Simulation summary

| crystal | symmetry | system | theory | remark | result |
|---|---|---|---|---|---|
| polar orthorhombic (Pca21) ZrO2 with N on 3.12% of the anion sites and compensating vacancies on 1.56% of the O sites | - | (001) film at -2% biaxial strain, Zr32O61N2 cell, uniform polarization reversal with the polar and spacer layers swapping roles | HSE06 on r²SCAN+rVV10 geometries | not checked against measurements | switching barrier 54.0 meV per formula unit |
| Si-rich a-SiN:H with 13 at.% H (Si₅₂N₅₆H₁₆ model) | - | reaction Si-H + H2 → Si-H + H2 of one molecule with one Si-H bond, min. found across such bonds | PBE0-D3(BJ) on r²SCAN+rVV10 geometries | the same calculation in r2SCAN+rVV10 missed its lab check on reaction energies; the glass is a bond-switching model; an exchange, so it measures only a rearrangement of the glass | reaction energy (from the free gas and the empty glass, with the by-product removed to the gas, negative if favourable) 0.00 eV |
| C | Fd-3m | interstitial C next to interstitial C, charge 0, C1 symmetry, local vibrational mode: the 4th highest of 5 found about its light atoms, mainly a stretch of C-C | r2SCAN meta-GGA | the defect has a further local mode, which wasn't calculated | harmonic wavenumber 1667 cm-1; harmonic wavenumber (¹³C in place of ¹²C at both of the defect's C) 1636 cm-1; harmonic wavenumber (¹³C in place of ¹²C at a C 1.38 Å from the defect's C) 1638 cm-1 |
| Ni2Si | Pnma | Ti on Si's site, rich limits set by the pure elements or spontaneous vacancies, ignoring other compounds | PBEsol on r²SCAN geometries | not checked against measurements | solution energy (Ni-rich, Ti from bulk Ti) -1.18 eV; solution energy (Si-rich, Ti from bulk Ti) 0.70 eV |